DFT results

[PBE0-D3(BJ)] gaseous Mn(mmp)2, mmp: 1-methoxy-2-methyl-2-propoxo: dipole moment = 2.55 D, energy of the highest-lying occupied molecular orbital = -5.49 eV, computed E_LUMO − E_HOMO = 5.10 eV, vibrational zero-point energy = 833.1 kJ mol⁻¹, S°_298 = 603 J/(mol K), harmonic wavenumber of the most intense infrared absorption = 1007 cm⁻¹
[LAK + Boltzmann transport with a constant relaxation time] CaHgSn (P63mc), after r2SCAN structural relaxation (remark: the same calculation in r2SCAN missed its lab check on Hall coefficients for a constant mean free path; a component's sign depends on the scattering that is assumed; so anisotropic that a polycrystal's value can lie far from the mean): ordinary Hall coefficient for B ∥ a and ωcτ ≪ 1 at 295 K (RH < 0 for electrons) = 41.4 ×10⁻¹⁰ m³/C, low-field ordinary Hall coeff. (295 K, B ∥ c, n-type negative) = -11.5 ×10⁻¹⁰ m³/C, orientation-averaged normal Hall coefficient at 295 K (low field, negative for n-type conduction) = 23.8 ×10⁻¹⁰ m³/C
[RPBE] Si (Fd-3m), ordered alloy with Be on 1 of 16 Si sites, neutral Si15Be cell of symmetry F-43m, in shear on (111) along [11-2], other stresses relaxed: shear stress (true) at 21% applied shear strain = 6.29 GPa, shear stress (true) at 24.5% applied shear strain = 6.75 GPa, shear stress (true) at 28% applied shear strain = 6.93 GPa, shear stress (true) at 31.5% applied shear strain = 7.14 GPa, shear stress (true) at 33.8% applied shear strain = 7.21 GPa, shear stress (true) at 35% applied shear strain = 7.21 GPa
[HSE06] wurtzite AlN (P63mc), vacancy of Al, net spin 2 μB at charge +1 and 3 μB at charge 0 (remark: may be a broken-symmetry spin state; such values missed their lab check): photoluminescence linewidth at 0 K for recombination of a conduction-band electron with the defect in charge state +1 = 0.44 eV, spectral width of the emission at T = 0 K (h⁺ capture, initial q = 0) = 0.44 eV
[CCSD(T)//PBE0-D3(BJ)] gas-phase reaction Co(acac)(CO)2 → Co(CO)2 + acac, acac: acetylacetonato (remark: not checked against measurements; a ground state's spin is unsure): DH_298 (bond dissociation enthalpy) = 354.2 kJ mol⁻¹
[PBEsol ΔSCF on r2SCAN+rVV10 geometries] pristine iridium (111) substrate, C atom (bonded to H and 2 O) of intact adsorbed HCOOH, coverage 0.98 × 10¹⁴ cm⁻²: C 1s binding energy (referenced to the Fermi level, calibrated to one measured line) = 287.39 eV
[RPBE//rev-vdW-DF2] Mo(acac)3* → Mo(acac)2* + acac* on Mo(110), acac: acetylacetonate (remark: this method puts whole depositions too far uphill): reaction energy with each species adsorbed separately = -0.50 eV
[PBEsol on HSE06 geometries] relaxed-Si0.75Ge0.25(001)/SiO2 heterostructure, model's 4 Si atoms bonded to four Si in the Si0.75Ge0.25 in a stack (remark: atoms' shifts narrowly missed their lab check; one small model of the interface; the alloy is an ordered stand-in; the frozen core made Si's shifts 12% too large in test molecules): mean initial-state Si 2p core-level shift (CLS), referenced to the average BE inside the Si0.75Ge0.25 = -0.42 eV, min. initial-state Si 2p CLS (vs. Si0.75Ge0.25 interior average) = -0.68 eV, highest initial-state Si 2p core-level shift with respect to the mean in the Si0.75Ge0.25 interior = -0.13 eV
[B2GP-PLYP-D3(BJ)//ωB97X-D3(BJ)] reaction In(O2CH)3(g) → In(O2CH)2(g) + O2CH(g) (remark: not checked against measurements): bond strength (BDE, 0 K) = 4.30 eV
[HSE06 on r2SCAN geometries] amorphous InGaZnO4 quenched at 3 K/ps, O atom (bonded to 1 In and 2 Ga; 2.77 Å from the defect) at interstitial H (charge -1; as a hydroxyl; nearest metals Ga at 2.3 Å, Ga at 2.5 Å, In at 2.7 Å, In at 2.9 Å and Ga at 2.9 Å) (remark: such values missed their lab check; a learned potential made the glass; it may ionize in a larger cell; metals trap two of the electrons, and in HSE06 such forms are almost never as stable as charge +1; includes a lasting rearrangement of the glass): ¹⁷O NMR quadrupolar coupling parameter C_Q = 5.92 MHz
[r2SCAN] amorphous In-Ga-Zn-O (In:Ga:Zn = 2:1:3), O vacancy (charge +1; the missing O was bonded to 1 In and 2 Zn; nearest metals Zn at 1.6 Å, In at 2.0 Å, Zn at 2.5 Å, Zn at 3.3 Å and Zn at 3.4 Å) (remark: not checked against measurements; a learned potential made the glass; the structure isn't a minimum in HSE06; it may ionize in a larger cell; this form is never the stable one in HSE06): overall ESR hyperfine broadening from In, Ga and H nuclei (standard deviation σ) = 231.0 mT, standard deviation of the full EPR spectrum due to In, Ga and H hyperfine splittings excluding the largest-contributing nucleus = 17.5 mT, spin PR (fraction of the ~160-atom supercell) = 0.053
[HSE06] rutile titanium(IV) oxide, Cu on the Ti site, charge -1, spin 1, about D2h symmetry, nucleus: O with 2 Ti at 1.91 to 1.92 Å and 1 Cu at 1.99 Å, 1.99 Å from the atom with the most spin, mean of 2 alike: isotropic ¹⁷O HFCC = -32.8 MHz, electron–nuclear dipolar coupling constant T for ¹⁷O (A∥ = A_iso + 2T) = -9.01 MHz, quadrupolar coupling constant χ of oxygen-17 = -3.92 MHz, asymmetry parameter η = 0.46, spin-up minus spin-down electron count in the atom's Voronoi cell = 0.107 electrons, net s-electron spin within the atom's projector augmented-wave sphere = 0.008 electrons